chlorine incorporated in place of oxygen in an amorphous In-Zn-O network (In-to-Zn ratio of 1 to 3), O site, d(O–Zn) = 1.98, 2.03, 2.04 Å and d(O–In) = 2.06 Å in the defect-free cell; DFT-r2SCAN (remark: a learned potential made the glass; not checked against measurements; one site in one model; the ion has left its site, so it's more like an interstitial near a neutral vacancy; in a larger cell the conduction band may take its electrons); (1+/1-) thermodynamic transition level below the conduction band edge -0.83 eV
ZnO (P63mc) with Sb on 2.78% of the Zn sites (1.2×10²¹ cm⁻³), periodic array of neutral dopants, at the undoped r2SCAN lattice, site symmetry 3m, no spin-orbit coupling; DFT-r2SCAN (remark: the same calculation in HSE06 missed its lab check; another form is close in energy, and other methods may prefer it); Fermi level position above the VBM 2.450 eV; blue shift of the absorption edge 1.355 eV; conduction-electron optical mass m_opt 0.538 mₑ; unscreened free-carrier plasma energy 1.74 eV
the gas-phase reaction WOBr → WBr + O; RPBE//PBE0-D3(BJ) (remark: not checked against measurements); heat of reaction, ΔH, at 298 K 734.2 kJ/mol
amorphous SiO2 with 4.1 OH per nm², reaction O-H* + Ru(PhEt)(Et-chd) → O-Ru(PhEt)(Et-chd·H)* (Ru(PhEt)(Et-chd) = (1-ethyl-1,4-cyclohexadiene)(ethylbenzene)ruthenium) at a full inhibitor layer of (dimethylamino)trimethylsilane (bound by SiMe3(NMe2) + H* → SiC3H9* + C2H7N; 2.8 per nm²), 1.45 nm² cell, gas at 10 Pa; transition-state theory on rev-vdW-DF2//r2SCAN+rVV10 (remark: not checked against measurements; a higher saddle may lie on the way; a spectator ligand has slipped on or left its metal; an unconfirmed saddle; one patch of a glass that a learned potential made; the slab has a lower form; with estimated vibrations); base-10 logarithm of the reverse rate coefficient in s⁻¹ at 250 °C 6.3
a-Ta2O5 with a surface OH coverage of 4.7 per nm², reaction O-H* + Hf(MeCp)2Me(OMe) → O-Hf(MeCp)2(OMe)* + CH4 (Hf(MeCp)2Me(OMe) = methoxo(methyl)bis(methylcyclopentadienyl)hafnium), 1.27 nm² supercell; optB88-vdW//r2SCAN+rVV10 (remark: not checked against measurements; one patch of a glass that a learned potential made; the slab has a lower form); adsorbed-product state energy with respect to the isolated reactants -3.42 eV; overall energy change of reaction from isolated reactants to isolated products -3.15 eV; desorption energy E_des of the gas-phase product 0.27 eV
non-crystalline Ga-Zn oxide of metal composition Ga:Zn = 2:1, Zn atom (neighbours O at 1.90, 1.94, 1.99 and 2.03 Å; nearest metal Ga at 3.04 Å; 2.77 Å from the defect) at interstitial H (charge 0; as H on metal; nearest metals Zn at 1.7 Å, Zn at 2.8 Å, Ga at 3.2 Å, Ga at 3.3 Å and Ga at 3.4 Å); DFT-r2SCAN (remark: a learned potential made the glass; the isotropic part lacks core polarization; this form is never the stable one in HSE06); ⁶⁷Zn isotropic hf coupling -11.0 MHz; principal ⁶⁷Zn HFCC (smallest in magnitude) -10.3 MHz; ⁶⁷Zn hyperfine tensor eigenvalue of second-largest magnitude -10.8 MHz; principal ⁶⁷Zn HFCC (largest in magnitude) -11.9 MHz
diamond cubic Si (Fd-3m), Ge on Si's site next to N on Si's site, charge 0, spin 1/2, about C3v symmetry, nucleus: Si with 4 Si at 2.35 to 2.36 Å, 7.6 Å from the atom with the most spin, mean of 3 alike; r2SCAN on HSE06 geometries (remark: sensitive to the k-mesh; the isotropic part lacks core polarization); ²⁹Si isotropic hyperfine coupling constant -7.43 MHz; axial component b of the ²⁹Si hyperfine tensor (A∥ = a + 2b) -0.83 MHz
gaseous AsCl2(SMe)⁺, doublet, cation of: dichloro(methanethiolato)arsine; ωB97X-D3(BJ); zero-point energy EZP 1.128 eV; lowest harmonic wavenumber ν̃_min 52 cm⁻¹; highest normal-mode frequency (harmonic) 3190 cm⁻¹
gas-phase dissociative electron attachment e⁻ + BMe2(OMe) → BMe(OMe) + CH3⁻; CCSD(T)//ωB97X-D3(BJ) (remark: not checked against measurements); minimum energy thermochemically required for the reaction at 0 K 4.29 eV
polar orthorhombic (Pca21) Hf0.75Zr0.25O2 with Al on 12.5% of the cation sites and compensating vacancies on 3.12% of the O sites, stress-free, one quasi-random Hf21Zr7Al4O62 cell; r2SCAN+rVV10; average low-frequency dielectric constant at constant strain 24.4; clamped static relative permittivity along a (long axis) 19.1; κ along b (static, fixed strain) 24.6; static dielectric constant along the polar c axis at fixed strain 29.4
non-crystalline In2O3, O atom (bonded to 4 In at 2.10 to 2.37 Å), defect-free, melt-quenched sample 3; LAK on r2SCAN geometries (remark: such values missed their lab check; a learned potential made the glass); C_Q(¹⁷O) -2.75 MHz
Nb (niobium metal) (Im-3m), point defect Cd(Nb); RPBE + defect scattering theory; specific residual resistivity (dilute limit) 4.44 μΩ cm per at.%
As dangling bond (backed by three Ga) with added H near the interface of HfO2 on GaAs(110), 0.9 Å beneath interface 1 in GaAs, upper (110) GaAs–HfO2 interface; DFT-r2SCAN (remark: one site in one model; this method missed its lab check); As–H bond length in charge state 0 1.514 Å; As-H stretch harmonic vibrational frequency in the 0 charge state 2180 cm⁻¹; anharmonic arsenic-hydrogen stretching wavenumber, charge 0 2110 cm⁻¹; harmonic As-D stretching-mode wavenumber in the 0 charge state 1553 cm⁻¹; anharmonic As-deuterium stretching vibrational frequency in the 0 charge state 1517 cm⁻¹
stepped Ru(10-15) with one Ru atom at a depth of 0.8 Å replaced by Mo; rev-vdW-DF2; perpendicular height of molybdenum measured from the outermost atoms of the clean surface -0.73 Å; deviation of the molybdenum atom from the regular lattice position 0.02 Å; shortest Mo–Ru distance 2.58 Å; AIM atomic charge q_Mo 0.68 e; maximum host-atom displacement Δr_max 0.03 Å
the gas-phase silylation RuOF4 + Si2H6 → RuO(SiH3)F3 + SiH3F; CCSD(T)//ωB97X-D3(BJ) (remark: not checked against measurements; a species has a lower, rearranged form); reaction enthalpy ΔHr (298 K) -244.1 kJ/mol
CHCOH on the (211) surface of rhodium; optB88-vdW//rev-vdW-DF2 (remark: the same calculation in rev-vdW-DF2 missed its lab check); ΔE_ads (negative for stable adsorption) -3.66 eV; energy of formation from CH4(g), H2O(g) and H2(g) 1.77 eV
transition state in the aqueous cleavage of the Ga-N bond of [Ga(OH)3-NH2]⁻ (a cluster model of GaN in an alkali) by OH⁻, 3 further explicit waters, etchant at 1 mol/L, hydrolysis; at this point: Ga-N breaks; B3LYP-D4/C-PCM (remark: continuum solvation is poor at so high a charge); length of the Ga–N bond to the leaving group 2.646 Å; unsigned wavenumber of the imaginary mode 91 cm⁻¹
H-precovered Si0.75Ge0.25(001)-(2×1), reaction site excepted, under −1.0% epitaxial strain to match Si, reaction Ge2H6(g) → GeH3* + GeH3* (dissociative adsorption) at the two atoms of one dimer (bare Ge and bare Ge), 2.36 nm² surface cell; HSE06-D3(BJ)//r2SCAN+rVV10 (remark: not checked against measurements; one random arrangement of the alloy); adsorption energy before reaction (negative if bound) -0.72 eV; best-site reaction energy, separated reactants to product (best of the sites found) -2.43 eV
CH2C* dissociation into CH2* and C* on the Al/Sc-terminated Al3Sc(111) surface; rev-vdW-DF2 (remark: not checked against measurements; an adsorbed atom has sunk below the surface); reaction energy with each species adsorbed separately -0.61 eV
low-density non-crystalline InGaZnO4 (mass density 4.75 g/cm³), In atom (bonded to 4 O at 2.06 to 2.09 Å), defect-free, melt-quenched sample 8; HSE06 on r2SCAN geometries (remark: such values missed their lab check, which had only other elements; a learned potential made the glass); ¹¹⁵In nuclear quadrupole coupling constant (C_Q) 330 MHz
gaseous In(vinyl)2⁺, singlet, cation of: divinylindium; ωB97X-D3(BJ); centre-to-ligand In–C distance 2.062 Å; C–In–C valence angle 179 degrees
reaction HMe-amd* → Me-amd* + H* on Al/Co-terminated CoAl(110), HMe-amd: N,N'-dimethylacetamidine, Me-amd: N,N'-dimethylacetamidinate; harmonic transition-state theory on optB88-vdW//rev-vdW-DF2 (remark: the same calculation in rev-vdW-DF2 missed its lab check on barriers); log10 of the forward rate constant in s⁻¹ at 200 °C 7.9; log10 of the forward rate constant in s⁻¹ at 300 °C 9.0; log10 of the forward rate constant in s⁻¹ at 400 °C 9.8; 300 °C reverse rate constant per site at unit coverages, log10(k/s⁻¹) 0.9; log₁₀ of the surface reaction probability per collision from the gas phase at 300 °C 0.0
cyclo[CCCHCHCH](ads) → CCHCHCHC(ads) on the Si-terminated (10-12) surface of TaSi2; harmonic transition-state theory on optB88-vdW//rev-vdW-DF2 (remark: the same calculation in rev-vdW-DF2 missed its lab check on barriers); 300 °C reverse rate constant, log10(k/s⁻¹) 4.1
C5H5 adsorbed on Ir(111), surface cell area 1.61 nm²; rev-vdW-DF2; eΦ at an adsorbate coverage of 0.6 per nm² 5.04 eV; mean atoms-in-molecules (Bader) net charge per adsorbate at 0.6 per square nanometre -0.05 e; eΦ at an adsorbate coverage of 1.2 per nm² 4.50 eV; mean atoms-in-molecules (Bader) net charge per adsorbate at 1.2 per square nanometre -0.12 e; eΦ at an adsorbate coverage of 1.9 per nm² 4.04 eV; mean atoms-in-molecules (Bader) net charge per adsorbate at 1.9 per square nanometre -0.16 e